Calculated properties

Compound  Space group  Case  Functional  Remark  Result
Si-doped Σ13 (314̄0)[0001] symmetric tilt grain boundary in hcp Ru  -  on a Ru site at a distance of 3.0 Å from the grain boundary plane, 1 solute atom per 0.83 nm² of boundary  r²SCAN  this method missed its lab check  solute segregation energy, referenced to a substitutional site in bulk Ru (negative values favour segregation) -0.27 eV
low-density amorphous structure of InGaZnO₄ at 5.53 grams per cubic centimetre  -  O atom (of those within 4 Å) whose 1s level changes most at an O vacancy (charge +2)  LAK ΔSCF on r2SCAN geometries  not checked against measurements; a learned potential made the glass; without the cell's charged background, about 0.2 eV higher per unit of positive charge; some sites include a lasting rearrangement of the glass  avg. ΔBE(O 1s) (32 sites, vs. mean O BE of the defect-free film) 0.46 eV; ΔBE(O 1s) relative to the O mean in the defect-free film (min of 32 sites) -0.92 eV; ΔBE(O 1s) relative to the O mean in the defect-free film (max of 32 sites) 1.55 eV; O 1s core-level binding energy shift relative to the O average in the defect-free film, averaged over the 5 sites bonded to 2 In and 1 Ga 0.14 eV; ΔE_B(O 1s) relative to the O average in the defect-free film (mean of the 3 sites coordinated to 2 In, 1 Ga and 1 Zn) 0.68 eV; ΔE_B(O 1s) relative to the O average in the defect-free film (mean of the 4 sites coordinated to 1 In, 1 Ga and 1 Zn) 0.31 eV
*CH₃CH(CH₃)NCHCNCH(CH₃)CH₃ → *CH₃CH(CH₃)NCCHNC(CH₃)CH₃ + *H on the Co/Si-terminated CoSi(100) facet  -  -  harmonic transition-state theory on r2SCAN+rVV10//rev-vdW-DF2  the same calculation in rev-vdW-DF2 missed its lab check on barriers; the slab's lower magnetic state isn't used  log10 k_f(200 °C) in s⁻¹ 4.1; log10 k_f(300 °C) in s⁻¹ 5.6; log10 k_f(400 °C) in s⁻¹ 6.6; log10 of the reverse reaction rate per site in s⁻¹ at unit coverages and 300 °C 9.4
gas-phase dissociative ionization e⁻ + TiCl4(PMe3) → TiCl4 + PMe3⁺ + 2 e⁻  -  -  ωB97M-V//ωB97X-D3(BJ)  not checked against measurements  thermodynamic threshold (T = 0 K) 8.62 eV
gaseous WF5⁻  -  triplet, anion of: tungsten pentafluoride  ωB97X-D3(BJ)  -  zero-point vibrational energy 0.261 eV; lowest harmonic vibrational frequency 92 cm^-1; largest harmonic wavenumber 642 cm^-1
RhCp(C2H4)2/H₂ thermal ALD process for Rh on Rh(211)  -  doses: 10 Pa for 2 s then 100 Pa for 10 s, with 5 s purges  a mean-field microkinetic model on rev-vdW-DF2 (worse than guessing on published processes)  this model missed its lab check; every site acts as a step edge in the model; the precursor already loosens a ligand as it lands; the model has no sink for the precursor's carbon, so any that stays limits growth; self-limited growth  net growth per cycle of rhodium at a deposition temperature of 300 °C 2.0 atoms/nm²; net growth per cycle of rhodium at a deposition temperature of 400 °C 1.9 atoms/nm²
isolated neutral Ar–Ar atom pair  -  state: lowest found, energy reference: free atoms  scalar-relativistic r2SCAN  this method missed its lab check on noble gases' repulsion below 80 eV  energy relative to the separated atoms at R = 0.15 Å 11299.5 eV; energy relative to the separated atoms at R = 0.2 Å 6495.6 eV; energy relative to the separated atoms at R = 0.25 Å 4147.3 eV; energy relative to the separated atoms at R = 0.3 Å 2860.1 eV; energy relative to the separated atoms at R = 0.35 Å 1976.3 eV; energy relative to the separated atoms at R = 0.4 Å 1404.8 eV
SiGe (F-43m) with In on 1.56% of the Ge sites (3.7×10²⁰ cm⁻³)  -  ordered alloy, periodic array of neutral dopants, at the undoped r2SCAN lattice, no spin-orbit coupling  LAK on r2SCAN geometries  not checked against measurements  rigid-band Fermi energy measured downward from the valence band edge of the dopant-free host at matched hole density 0.187 eV; DOS at the Fermi level in the rigid-band approximation (undoped host, same hole density) 3.1e+21 per eV per cm³
hydroxylated monoclinic HfO₂(1̄11) slab carrying 2.3 bridging and 2.3 terminal OH groups per square nanometer  -  band of the Hf-O stretch of OH bonded to Hf (mixed with the torsion of OH bonded to Hf; one mode per cell) at the reacting site before the step O-H* + SiMe3(NMe2) → O-SiMe3* + HNMe2, cell area 1.3 nm²  r2SCAN+rVV10  -  average length of the bonds undergoing the stretching vibration 2.037 Å; Cartesian spring constant between the bonded atoms along the internuclear axis 12.6 eV/Å²; contribution of the assigned motion to the band 71 %
amorphous multicomponent oxide with In, Ga and Zn cations in a mole ratio of 2:1:2  -  Zn atom (bonded to 4 O at 1.95 to 2.07 Å), quenched, defect-free, sample ID 3  HSE06 on r2SCAN geometries  such values missed their lab check; a learned potential made the glass  ⁶⁷Zn quadrupolar coupling constant C_Q 26.9 MHz
polar orthorhombic (Pca2_1) HfO₂, Al on 3.12% of cation sites, Gd on 3.12% of cation sites, compensating O vacancies on 1.56% of O sites  -  zero stress, single Hf₃₀AlGdO₆₃ SQS cell, homogeneous polarization switching with polar and spacer layers interchanged  r²SCAN  not checked against measurements  energy difference between the reversed and initial states at fixed dopant positions 20.8 meV per formula unit; P_sp (half the switching charge along c) 45.1 μC cm⁻²
gaseous IrOI  -  name: iodooxoiridium  r2SCAN-D4//ωB97X-D3(BJ)  not checked against measurements; a ground state's spin is unsure; probably a little low, as the bonds to iodine come out too short  vertical electron affinity 2.39 eV; VDE of the anion 2.61 eV
LiAg₂Ge  #225  r2SCAN-optimized geometry  LAK + Boltzmann transport with a constant mean free path  not checked against measurements  transverse orbital magnetoresistance Δρ/ρ at Bλ = 100 T nm (averaged over three axes) 0.54 %; transverse orbital magnetoresistance Δρ/ρ at Bλ = 1000 T nm (averaged over three axes) 21 %; orbital contribution to the longitudinal magnetoresistance at Bλ = 100 T nm, averaged over x, y and z 0.56 %; orbital contribution to the longitudinal magnetoresistance at Bλ = 1000 T nm, averaged over x, y and z 17 %
β-Si₃N₄(0001) with 6.0 × 10¹⁴ cm⁻² OH and 6.0 × 10¹⁴ cm⁻² NH  -  HfI4 adsorbed, 1.50 nm² supercell  transition-state theory on HSE06-D3(BJ)//r2SCAN+rVV10  not checked against measurements; includes a surface proton's move; the slab has a lower form  Arrhenius E_a for molecular desorption at 250 °C 1.87 eV; log10 of the first-order rate constant for molecular desorption in s⁻¹ at 150 °C -4.0; log10 of the first-order rate constant for molecular desorption in s⁻¹ at 250 °C 0.3; log10 of the first-order rate constant for molecular desorption in s⁻¹ at 350 °C 3.2; log10 of the first-order rate constant for molecular desorption in s⁻¹ at 450 °C 5.2
gas-phase reaction Cu3Cl3 → 3 CuCl  -  -  optB88-vdW//PBE0-D3(BJ)  not checked against measurements  enthalpy of dissociation at 298 K 526.2 kJ mol⁻¹
wurtzite Al₀.₇₅Sc₀.₂₅N with 12.5% La on the cation sublattice  -  zero stress, one Al₃₀Sc₁₂La₆N₄₈ special quasirandom structure (SQS)  HSE06  the same calculation in r2SCAN+rVV10 missed its lab check  ε_xx^∞ (x ⊥ c) 5.14; extraordinary component of the high-frequency dielectric tensor, E ∥ c 5.29
SiC  F-43m  slip by 1/2[1-10] on (111), in the shuffle set  r²SCAN  not checked against measurements  unstable SFE with out-of-plane relaxation only 4159 mJ/m²; fraction of the full slip at which the generalized stacking fault energy peaks, relaxed only along the normal 0.5; τ_max (relaxed only along the normal) 44.07 GPa
Ge(100)-(2×1), with one OH and one H on each dimer, and every OH on the same side of the row  -  band of the rock of CH3 bonded to C (mixed with the rock of CH2 bonded to C and N; the 3rd highest in wavenumber of 3 such; one mode per cell) at the reacting site after the step O-H* + Hf(NEtMe)4 → O-Hf(NEtMe)3* + HNEtMe, 1.3 nm² cell  r2SCAN+rVV10  not checked against measurements; this method's intensities are noisy on Si and Ge, and weak ones by twofold or more; the product may have lower forms  IR intensity per cell with the field normal to the surface 0.1 km/mol
O_i defect in amorphous In-Ga-Zn oxide, cation ratio In:Ga:Zn = 3:2:1  -  mean across sites, E_F at CBM, reservoir ½O₂  r²SCAN  a learned potential made the glass; not checked against measurements, and a related check on crystals missed  ΔE_f (charge 0) 0.75 eV; ΔE_f (charge -2) -0.57 eV
amorphous multicomponent oxide with In, Ga and Zn cations in a mole ratio of 1:1:2  -  In atom (bonded to 5 O; 2.77 Å from the defect) at interstitial H (charge +1; as a hydroxyl; nearest metals Zn at 2.6 Å, In at 2.6 Å, In at 2.8 Å, Zn at 2.8 Å and Ga at 3.0 Å)  r²SCAN  such values missed their lab check, which had only other elements; a learned potential made the glass  quadrupole coupling constant C_Q of ¹¹⁵In 138 MHz; electric field gradient asymmetry parameter 0.12
reaction MoH2Cp2(g) + 10 H2O(g) → Mo(s) + 10 CO(g) + 16 H2(g)  -  -  RPBE//rev-vdW-DF2  this method missed its lab check, putting depositions too far uphill  reaction energy (electronic) 14.07 eV; ΔG at 200 °C with each gas at 1 bar 1.32 eV; ΔG at 300 °C with each gas at 1 bar -0.66 eV; ΔG at 400 °C with each gas at 1 bar -2.67 eV
substitutional C at the Ta site 1.2 Å below the Si-terminated TaSi₂(101̄2) surface  -  C displaced from the lattice site after relaxation  rev-vdW-DF2  this method missed its lab check on pure metals; metastable, as the impurity lies lower away from the site; reference state: a host atom moved far off its site; reference state: metastable, as the impurity lies lower away from the site  E_segr from a like site at 4.2 Å depth to this site (negative if exothermic) -1.76 eV
Al₃Sc  #221  sulfur diffusing interstitially  r²SCAN  not checked against measurements  activation barrier for 3D migration neglecting zero-point vibrational energy 0.88 eV; ZPE-corrected migration barrier for 3D diffusion 0.89 eV
bare TiN(100)  -  reaction [C2H5O]* + Mo(NtBu)2(NMe2)2 → NMe2* + [C2H5O]Mo(NtBu)2(NMe2) (Mo(NtBu)2(NMe2)2 = bis(tert-butylimido)bis(dimethylamido)molybdenum) at a full inhibitor layer of ethanol (bound by EtOH → C2H5O* + ½ H2; 6.7 per nm²), 1.78 nm² cell, gas at 10 Pa  transition-state theory on r2SCAN+rVV10  not checked against measurements; from a constrained structure, not a true saddle; with estimated vibrations  log₁₀ of the Arrhenius prefactor for the surface reaction starting from the adsorbed state, in s⁻¹, at 250 °C 8.6; base-10 logarithm of the unimolecular rate constant from the adsorbed state in s⁻¹ at 250 °C -35.4